Simulation summary

optB88-vdW//rev-vdW-DF2 gives the reaction RuCp2* → Ru(cyclo[CCHCHCHCH])(Cp)* + H* on Ru(0001) precovered with 3.8 NH per nm² (simulation cell of 1.59 nm² in the surface plane) (remark: the same calculation in rev-vdW-DF2 missed its lab check on clean surfaces' barriers; it binds differently on the clean surface) a coverage-induced shift of the transition-state energy from its clean-surface value, both relative to the gas phase of 0.41 eV.
rev-vdW-DF2 predicts that BH2OH(ads) on Mo(111) (remark: this method missed its lab check on binding energies) has a Gibbs adsorption energy within the harmonic approximation at 200 °C and 10 Pa of -0.68 eV, a Gibbs adsorption energy within the harmonic approximation at 300 °C and 10 Pa of -0.42 eV and a Gibbs adsorption energy within the harmonic approximation at 400 °C and 10 Pa of -0.16 eV.
transition-state theory on rev-vdW-DF2//r²SCAN+rVV10 (no better than guessing on published processes) gives the initial uptake of RuO4 after the inhibitor ethanethiol (100 Pa; a full layer wherever it stays) on bare TiN(100) surface relative to an amorphous Si3N4 surface with NH2 and NH densities of 4.3 and 4.3 nm⁻² (10 Pa precursor partial pressure) (remark: this method missed its lab check on sticking probabilities; first steps on ideal surfaces, not a film's selectivity; one patch of a glass that a learned potential made; the slab has a lower form; this approach missed its lab check on selectivity; uptake on TiN(100) is rough) a decades of uptake selectivity, TiN(100) over Si3N4, at 150 °C of 9.5 and a decades of uptake selectivity, TiN(100) over Si3N4, at 250 °C of 9.0.
LAK on r²SCAN geometries gives β-Ga2O3 (C2/m) with substitutional La_Ga at a concentration of 3.2×10²¹ cm⁻³ (8.33% of Ga sites) (ordered array of neutral impurities, 6 nearest-neighbor O, pure host's r2SCAN lattice, spin-orbit coupling neglected) (remark: not checked against measurements) a calculated mean height above the valence band edge of the impurity band in the forbidden gap of 0.13 eV, a calculated in-gap impurity band minimum (energy above the VBM) of 0.07 eV, a calculated E_top − E_VBM for the impurity band in the gap of 0.18 eV, an electron filling of the in-gap dopant band of 100 %, a fraction of the in-gap impurity band localized on La of 7 % and a degree of localisation of the in-gap impurity band on the atoms neighbouring La of 52 %.